Computed values

- dissociation of adsorbed CH4 into adsorbed CH3 and an adsorbed H atom on Ni-terminated δ-Ni2Si(100) (axes b < a < c): rev-vdW-DF2 transition-state C–H bond length for the bond being broken 1.71 Å, transition-state imaginary-mode wavenumber with immobile slab atoms, sign dropped 832 cm-1, transition-state net Bader charge of the adsorbate -0.16 e, zero-point energy correction to the forward activation energy -0.13 eV
- clean CuO(111) slab, reaction Cu(hfac)* + Hhfac(g) → Cu(hfac)2* + H* (on O) at a top Cu atom (originally bonded to 3 O), surface area of 1.39 nm² per cell: RPBE//r²SCAN+rVV10 (remark: not checked against measurements; a state may be metastable; crowded by its periodic images; its electronic state is in doubt; r2SCAN+rVV10 distorts this crystal's cell) ΔE_uptake of the ligand 0.90 eV
- surface-hydroxylated m-ZrO2(-111) (4.5 OH_br/nm²), Cl atom (bonded to Si, and to Zr of the surface) of intact adsorbed SiMe3Cl, adsorbed at a surface density of 0.75 × 10¹⁴ per cm²: r²SCAN ΔSCF on r²SCAN+rVV10 geometries (remark: its lab check passed, but had no case like this; at best metastable, as a reacted form is lower) Cl 2p3/2 XPS binding energy referred to the vacuum level of the surface before adsorption and calibrated to a single measured peak 204.79 eV
- saddle point of the gas-phase TaF5 + (CH3)3CNH2 → Ta((CH3)3CNH)F4 + HF protolysis step, on the singlet potential energy surface: ωB97X-D3(BJ) H···F separation in the nascent bond 0.94 Å, Mayer bond order between the bond-forming H and F atoms 0.92
- amorphous Al2O3 with 7.2 OH groups/nm², O atom (bonded to C and Si, and to Al of the surface) of intact adsorbed SiMe3(OMe), adsorbed at a surface density of 0.90 × 10¹⁴ per cm²: PBEsol ΔSCF on r²SCAN+rVV10 geometries (remark: its lab check passed, but had no case like this; one small patch, and a learned potential made the glass; the surface is metastable, as it has a lower form) O 1s XPS binding energy referred to the vacuum level of the surface before adsorption and calibrated to a single measured peak 538.59 eV, O 1s CLS relative to the substrate component 2.55 eV
- amorphous In3GaZn2O8 with an amorphous Al2O3 overlayer, O atom (bonded to 1 H at 1.01 Å, 1 Zn at 2.05 Å and 2 In at 2.19 to 2.34 Å; bonded to the added H; 4.0 Å into the amorphous In3GaZn2O8 from the interface) at an O vacancy with added 2 H (charge +4; 5.7 Å into the amorphous In3GaZn2O8 from the interface) in a stack: HSE06 ΔSCF (remark: atoms' shifts narrowly missed their lab check; one small model of the interface; includes a wider rearrangement of the stack; the passivant doesn't stay bonded at the defect; the defect has rebonded away from its first site) O 1s core-level shift relative to the same atom in the defect-free structure 2.82 eV
- gaseous FeI2(CO)2, name: dicarbonyldiiodoiron: ωB97M-V without VV10//ωB97X-D3(BJ) (remark: a ground state's spin is unsure) permanent dipole moment 3.72 D
- wurtzite ZnO (space group P63mc), N on O's site next to a vacancy of O, charge -1, Cs symmetry, atom: the defect's N, with 4 Zn as neighbours: r²SCAN on-site force constant along the stiffest axis (all other atoms fixed) 18.3 eV/Å², self-force constant along the middle principal axis with the rest of the lattice frozen 18.3 eV/Å², lowest eigenvalue of the single-atom Hessian (all other atoms frozen) 16.3 eV/Å²
- transition state of the gas-phase ligand exchange Ir(MeCp)(cod) + Al(CH3)3 → Ir(CH3)(cod) + Al(MeCp)(CH3)2, singlet path; cod: 1,5-cyclooctadiene: ωB97X-D3(BJ) distance between the Ir and C atoms of the bond being broken 2.17 Å, MBO of the breaking Ir–C bond 1.12, distance between the Al and C atoms of the bond being broken 2.60 Å, MBO of the breaking Al–C bond 0.21, Ir···C separation in the nascent bond 2.13 Å, Mayer bond order between the bond-forming Ir and C atoms 0.95
- Si (silicon), scandium on a lattice site, 1E20 defects/cm3 of charge +1, Sc relaxes away from the ideal site, phonon scattering by carriers not included: r²SCAN + T-matrix and Boltzmann transport (remark: this method missed its lab check on dopants that give free carriers; rough, as its electronic state depends on the k-points; rough, as an atom is too loosely held to be harmonic; sensitive to a small gap between the defect's levels) ⟨τ_ph-def⁻¹⟩ at 1 THz (mass difference only) 0.0098 ns⁻¹, ⟨τ_ph-def⁻¹⟩ at 1.5 THz (mass difference only) 0.055 ns⁻¹, ⟨τ_ph-def⁻¹⟩ at 2 THz (mass difference only) 0.21 ns⁻¹, ⟨τ_ph-def⁻¹⟩ at 3 THz (mass difference only) 2.2 ns⁻¹, ⟨τ_ph-def⁻¹⟩ at 4 THz (mass difference only) 15 ns⁻¹, ⟨τ_ph-def⁻¹⟩ at 6 THz (mass difference only) 12 ns⁻¹
- isolated neutral F–Ga diatomic system, lowest-energy electronic solution found, vs. two non-interacting atoms: scalar-relativistic CCSD(T) (remark: not checked against measurements) interaction potential at an internuclear distance of 1 Å 35.45 eV, interaction potential at an internuclear distance of 1.1 Å 17.55 eV, interaction potential at an internuclear distance of 1.2 Å 6.951 eV, interaction potential at an internuclear distance of 1.3 Å 0.792 eV, interaction potential at an internuclear distance of 1.4 Å -2.706 eV, interaction potential at an internuclear distance of 1.5 Å -4.615 eV
- Si_ad on Si-terminated C49-TiSi2(010), without reconstruction, thermodynamically most stable termination: GGA-PBEsol (remark: the same calculation in r2SCAN missed its lab check on pure metals' adatoms; this ideal face wouldn't be stable in equilibrium) barrier height for migration along the [100] direction 0.81 eV, migration barrier along [100] relative to the lowest metastable state on the path 0.22 eV, migration energy barrier transverse to [100] 0.93 eV, hopping barrier across [100] measured from the deepest metastable state on the hop path 0.34 eV
- the aqueous cleavage of the B-O bond of B(OH)2-OSi(OH)3 (a cluster model of borosilicate glass) by HF2⁻, 3 further explicit waters, etchant at 1 mol/L, associative path: DLPNO-CCSD(T)/CBS//B3LYP-D4 plus ωB97M-V/SMD solvation (remark: this method missed its lab check; the change with temperature is unreliable; a lower path may exist) common logarithm of the transition-state theory (TST) rate per bond per second in 1 molar etchant at 80 °C 5.5
- bcc Mo(110) / Al4-terminated Pnma Al3Ni(011) junction, lower crystal first, 8:1 ratio of surface cells, max. strain 2.2%, 12° between close-packed directions of adjacent crystals: GGA-PBEsol (remark: the same calculation in r2SCAN missed its lab check; an idealized interface) Mo/Al3Ni work of adhesion, Mo lower and Al3Ni upper 3.86 J m⁻²
- (N2)_i in a-InGaZnO4 (270 K/ps quench), next to a void, where at charge 0 it settles as molecular N2, both N atoms lacking metal bonds, Fermi level at the bottom of the conduction band, N2 gas as the reference state: HISS (remark: a learned potential made the glass; not checked against measurements; without dispersion; one site in one model) formation energy in charge state 0 0.94 eV
- interstitial H in a non-crystalline In-Ga-Zn mixed oxide (In:Ga:Zn = 2:1:2 by moles of metal): DD-PBE0 (remark: a learned potential made the glass; the activation energy is too high, to judge by measurements) standard deviation over samples of the barrier to long-range migration out of the deepest site, charge state +1 0.14 eV
- bare Cu(111), reaction [C4H9S]* + MoCl5 → Cl* + [C4H9S]MoCl4 at a full inhibitor layer of butanethiol (bound by BuSH → C4H9S* + ½ H2; 6.1 per nm²), 1.48 nm² cell, gas at 10 Pa: transition-state theory on optB88-vdW//r²SCAN+rVV10 (remark: not checked against measurements; a higher saddle may lie on the way; an inhibitor lifts off the surface, over an unknown barrier; from a constrained structure, not a true saddle; includes a rearrangement of the surface; the adsorbed precursor is ionized, so this holds only at about one per cell; the separated products may be too high; the top may be a constrained point on the way into the layer; with estimated vibrations) base-10 logarithm of the per-site net rate in s⁻¹ at 250 °C, assuming no competing reactions -13.8, base-10 logarithm of the per-site net rate in s⁻¹ at 400 °C, assuming no competing reactions -10.9, base-10 logarithm of the per-site net rate in s⁻¹ at 550 °C, assuming no competing reactions -9.0
- nitrogen-on-oxygen substitutional defect in amorphous indium-gallium-zinc oxide (In:Ga:Zn molar ratio of 5:1:6), O site originally coordinated by four In atoms at 1.99, 2.19, 2.20 and 2.24 Å: DD-PBE0 (remark: a learned potential made the glass; not checked against measurements, and a related check on crystals missed; one site in one model) O vacancy filling energy relative to ½N2 (q = 0 empty, q = -1 filled, E_F at the CBM, negative if exothermic) 0.53 eV, O vacancy filling energy relative to ½N2 (q = +2 empty, q = -1 filled, E_F at the CBM, negative if exothermic) -0.07 eV
- Σ13 (111) twist grain boundary in fcc Al: GGA-PBEsol (remark: not checked against measurements) work of separation, W_sep 1.68 J m⁻²
- Ir/TiN/Ir sandwich with fcc (111) metal and a 7-plane, N-terminated B1 TiN(111) interlayer, bottom-to-top order, 16:13:16 commensurate interface supercell (surface cells per layer), max. strain 0.5%, layer-to-layer twist of close-packed rows 14°, then 14°, top electrode twinned with respect to the bottom one: r²SCAN (remark: this method missed its lab check; an idealized interface; a lower structure may exist) adhesion work at the interface of the bottom Ir with TiN 1.81 J m⁻², work of adhesion per unit area of the upper Ir to the TiN 1.82 J m⁻²
- amorphous phase of In-Ga-Zn-O with 2:1:1 cation stoichiometry, 13 O atoms (those within 4 Å of the defect) at an O vacancy (charge 0; the missing O was bonded to 3 In and 1 Zn; nearest metals Zn at 1.8 Å, In at 1.9 Å, In at 2.1 Å, In at 2.2 Å and In at 3.6 Å): r²SCAN (remark: not checked against measurements; a learned potential made the glass; includes a lasting rearrangement of the glass) mean O 1s binding energy shift in the initial-state approximation, relative to the same atoms without the defect -0.11 eV
- a-In-Zn-O (cation ratio In:Zn = 1:1), O atom (bonded to 4 In; 3.93 Å from the defect) at an O vacancy (charge +2; the missing O was bonded to 2 In and 2 Zn; nearest metals Zn at 2.3 Å, In at 2.5 Å, In at 2.7 Å, Zn at 3.1 Å and Zn at 3.2 Å): r²SCAN (remark: such values missed their lab check; a learned potential made the glass) C_Q(¹⁷O) 1.44 MHz, quadrupolar asymmetry parameter η_Q 0.79
- cleavage of hydrogen from surface-bound CH3CHCH, with CH2CHCH and H both staying adsorbed, on RuAl(100) terminated by aluminum: RPBE//rev-vdW-DF2 E_a from the adsorbed reactant 1.69 eV
- H-loss channel forming H2CS⁻ in DEA to gaseous CH2SH, parent molecule: sulfanylmethyl radical: ωB97M-V//ωB97X-D3(BJ) (remark: not checked against measurements) E_th (thermochemical, 0 K) 1.36 eV